MgBe2Cl6 (Pbcn), temperature: 300 / Boltzmann equation in r2SCAN / directionally averaged lattice contribution to the thermal conductivity at 300 K (DFT, r2SCAN): 0.91 W/m-K / 300 K lattice thermal conductivity (LTC) in the lowest-κ direction from r2SCAN Boltzmann transport calculations: 0.73 W/m-K / max/min LTC anisotropy at 300 K (DFT-r2SCAN + BTE): 1.60 / mean phonon Γ/ω at 300 K (r2SCAN BTE): 4.98 % / coherence fraction κ$_C$/(κ$_P$ + κ$_C$) at 300 K from r2SCAN BTE calculations: 40.13 %
AcCd$_2$Ga$_2$ (I4/mmm), spin-orbit: if heavy / the bands' velocities (r2SCAN, with PBEsol's spin-orbit correction) / plasma energy ħω_p (r2SCAN): 4.53 eV
TaGe$_2$ (P6$_2$22) / DFT (PBEsol) / magnetic moment per atom: 0.0 μB/atom
InS (R3m), carriers: electrons / full matrix elements in PBEsol, on HSE06's bands / μ$_n$ computed using full matrix elements: 770 cm²/(V s)
AsBrF$_2$ (Pca2$_1$) / r2SCAN+D4 / magnetic moment per atom: 0.0 μB/atom
VSi$_2$O$_6$ (C2/c) / r2SCAN+U / heat of formation: -2.8 eV per atom
Cs2MoO3 (Cmcm) / r2SCAN+U / incompressibility: 49 GPa
Cs$_3$ZrTeBr$_5$ (Cmmm) / r2SCAN+rVV10 / average volume per atom: 41 A^3/atom
CuAsSe (Pnma) / r2SCAN meta-GGA / heat of formation: -0.2 eV per atom
Rb$_2$Sn$_2$O$_3$ (R$\bar{3}$m), wavelength: 580, thickness: 600, diameter: 10, bias: 0.5, gap: G0W0, bands: semilocal / a photodiode's simulation (drift-diffusion, with G0W0's gap and AMSET on r2SCAN's bands) (remark: for evenly absorbed light, since the calculation absorbs none) / photodiode 3 dB bandwidth: 21.65 GHz / saturation photocurrent density: 5313.2 A/cm²
Hf$_3$GeO$_8$ (P$\bar{4}$3m) / PBE0 / PBE0 band gap: 6.87 eV
Tl$_3$IO$_6$ (R3) / r2SCAN meta-GGA / mass density: 7.45 g cm⁻³ / energy relative to competing phases: 62 meV/atom / atomization energy per atom: 3.08 eV per atom
BiTa$_3$O$_9$(011) surface (Pc) / r2SCAN meta-GGA / specific surface energy: 1.0 J/m^2
CuBTe2 (I-42d), temperature: 900, bands: hse06, carriers: electrons, doping: 19 / perturbation theory (r2SCAN) / high-frequency dielectric constant used as input to AMSET: 11.2
Mn3NbO8 (Immm) / HSE06 hybrid DFT / maximum magnetic moment on an individual atom: 3.26 μ_B / spontaneous magnetization: 0.00 T / energy by which FM order is favored over the best competing order: -9 meV per magnetic atom
ScPSe$_4$ (C2/m) / an independent-particle absorption spectrum (r2SCAN, shifted to HSE06's gap) / computed blueshift of the optical absorption onset from the electronic band gap: 0.54 eV